First-principles data

C16H22Br6F2P2Sn (P-1) was studied in HSE06+D3(BJ), where its computed VBM–CBM gap equals 2.57 eV. CdMg5S5Se (P3m1) was studied in vdW-DF3-opt2, where its formation energy from the elements equals -1.38 eV atom⁻¹.